DFT results

Pt4SSe4Te3 in Cm, neutral Pt vacancy (next to 5 Se and 1 Te), 24-atom cell, from the pure elements / BEEF-vdW (remark: doubtful: it includes the strain energy of another functional's geometry) / E_form: 1.99 eV